When PtPd$_8$Sb$_2$ (No. 71) is calculated with DFT-r2SCAN, the formation energy is -0.3 eV atom⁻¹.
When C$_{15}$H$_{12}$N$_4$O (No. 2) is calculated with r²SCAN+rVV10, the formation energy is 0.0 eV atom⁻¹.
We ran r²SCAN+U on CaVO2 (R-3m) and found that its formation energy is -2.7 eV atom⁻¹.
When Sn$_3$Na$_2$Te$_6$ (No. 12) is calculated with r²SCAN+rVV10, the formation energy is -0.5 eV atom⁻¹.
When Mo$_2$Fe$_2$MgO$_8$Cl$_2$ (No. 12) is calculated with r²SCAN+U, the formation energy is -1.9 eV atom⁻¹.
We ran r²SCAN+rVV10 on BeLuKSe$_3$ (No. 63) and found that its formation energy is -1.6 eV atom⁻¹.
We ran DFT-r2SCAN on TbO(OH) (P21/m) and found that its formation energy is -2.9 eV atom⁻¹.
When Mg30NiTiO32 (P4/mmm) is calculated with r²SCAN+U, the formation energy is -3.0 eV atom⁻¹.
When Al$_4$Au$_3$NiLa$_2$ (No. 115) is calculated with DFT-r2SCAN, the formation energy is -0.7 eV atom⁻¹.
We ran DFT-r2SCAN on Al$_{16}$Pt$_9$Y$_2$ (No. 71) and found that its formation energy is -1.1 eV atom⁻¹.
We ran DFT-r2SCAN on AlTi$_8$ (No. 139) and found that its formation energy is -0.1 eV atom⁻¹.
When La$_3$B$_2$N$_5$ (No. 14) is calculated with DFT-r2SCAN, the formation energy is -1.6 eV atom⁻¹.